At the r2SCAN+rVV10 level, CO6Si2 (I4_1/a, #88) shows a density of 2.29 g/cm³, an energy above competing phases of 20 meV/atom and a cohesive energy of 6.30 eV/atom.

According to PBEsol, ordered Hf0.5Zr0.5Cr2 (F-43m, #216) has a density of 9.14 g/cm³, an energy above competing phases of 1 meV/atom and a states at Fermi level of 0.58 per eV per atom.

According to r2SCAN, the V-Co compound VCo4 (I4/m, #87) has a density of 8.48 g/cm³, an energy above competing phases of 45 meV/atom, a cohesive energy of 4.73 eV/atom and a states at Fermi level of 0.75 per eV per atom.

At the r2SCAN+rVV10 level, LuAg3Br6 (R-3) shows a density of 5.94 g/cm³, an energy above competing phases of 28 meV/atom and a cohesive energy of 3.36 eV/atom.

According to r2SCAN, LiF (lithium fluoride) (P6_3/mmc, #194) has a density of 2.70 g/cm³, an energy above competing phases of 45 meV/atom and a cohesive energy of 4.35 eV/atom. When LiF (Fm-3m) is measured, the cohesive energy is 203.6 kcal/mol, or 4.4145 eV per atom (single crystal, atomization enthalpy at 298.15 K). When LiF (rock-salt, Fm-3m) is measured, the density is 2.6 g/cm³.

At the r2SCAN+U level, As2O6V (P2_1, #4) shows a density of 4.10 g/cm³ and an energy above competing phases of 1 meV/atom.

According to r2SCAN+rVV10, RuTe2 (ruthenium telluride) (Pa-3, #205) has a density of 8.96 g/cm³ and a cohesive energy of 4.31 eV/atom. As measured, it has a density of 9.066 g/cm³ (pyrite).

According to r2SCAN, BO6PdTa (P2_1/c, #14) has a density of 6.72 g/cm³, an energy above competing phases of 99 meV/atom and a cohesive energy of 5.93 eV/atom.

According to r2SCAN+rVV10, PbGe3TeSe3 (Pm-3m) has a density of 6.56 g/cm³, an energy above competing phases of 116 meV/atom, a cohesive energy of 3.43 eV/atom and a states at Fermi level of 0.02 per eV per atom.

At the r2SCAN level, Ba2ThZr4N8 (barium thorium zirconium nitride) (I4mm, #107) shows a density of 6.70 g/cm³, an energy above competing phases of 204 meV/atom and a cohesive energy of 6.26 eV/atom.

According to r2SCAN+U, CaLaMgTaO6 (P21) has a density of 6.47 g/cm³.

At the r2SCAN level, CrFeHKO9V2 (P2_1/m, #11) shows a density of 3.43 g/cm³, an energy above competing phases of 25 meV/atom and a cohesive energy of 5.30 eV/atom.

At the r2SCAN+U level, Fe11O16 (P2/m) shows a density of 4.92 g/cm³ and an energy above competing phases of 27 meV/atom.

According to r2SCAN, Ga2MgO6Si (P2_1/c, #14) has a density of 4.66 g/cm³ and a cohesive energy of 5.47 eV/atom.

According to r2SCAN+U+rVV10, MnNbP2O6 (P1) has a density of 3.97 g/cm³ and an energy above competing phases of 253 meV/atom.

According to r2SCAN, YTi4N5 (yttrium titanium nitride) (P2_1/m, #11) has a density of 5.60 g/cm³, an energy above competing phases of 83 meV/atom, a cohesive energy of 6.54 eV/atom and a states at Fermi level of 0.38 per eV per atom.